ZrTiSi (I4/mmm) by HSE06 (remark: without LO-TO splitting) → highest phonon wavenumber at q = 0 (without LO–TO splitting) 344 cm^-1
Nb2O2IBr3 (P1) by HSE06 (remark: doubtful: it includes the strain energy of another functional's geometry) → formation energy from the elements -1.67 eV per atom
PdCd2 (I4/mcm), on the lattice of PdIn2 by LDA → calculated electronic band gap 0.00 eV
ordered GaP0.6Sb0.4 (Imm2), fixed In5P3Sb2 cell by HSE06 → calculated electronic band gap 0.00 eV
nickel trialuminide (NiAl3) (C2/m), uniaxial [100] strain of +2% by PBEsol (remark: without LO-TO splitting) → highest phonon wavenumber at q = 0 (without LO–TO splitting) 394 cm^-1
CuAgZnIn (F-43m) by PET-OMAD-S (machine-learned potential) → second-order elastic constant C11 87.10 GPa, second-order elastic constant C12 99.57 GPa, second-order elastic constant C44 15.27 GPa
La2TiNbGe2 (P-4m2), -1% biaxial strain in the (001) plane by PBEsol → average volume per atom 22.3 A^3/atom
ordered Si0.5Sn0.5 (P-6m2), ε_biax = +1.6% in the (0001) plane, all other strains zero by r²SCAN → strain energy per atom 6.846 meV/atom, mean in-plane stress (negative in compression) 2.443 GPa
B1 scandium nitride, ε_biax = +3% in the (110) plane, all other strains zero by HSE06 → lowest zone-centre optic mode frequency (negative when imaginary) 221.5 cm^-1
Nb3Rh (Pm-3n), +1.5% equibiaxial strain in (001) by HSE06 → lowest zone-centre optic mode frequency (negative when imaginary) 103.1 cm^-1
YNi4Sn (Cmmm) by r²SCAN → formation energy from the elements -0.37 eV per atom
MnCo2Ge (Fm-3m) by r²SCAN → lattice constant a 5.685 Å, D_calc 8.872 g/cm^3, average distance from each atom to its closest neighbor 2.462 Å, distance from germanium to the closest atom in its first coordination shell 2.462 Å, longest Ge–X distance (X = first-shell neighbor) 2.462 Å; vs observed: a = 5.743 Å (L2_1 Heusler, bulk)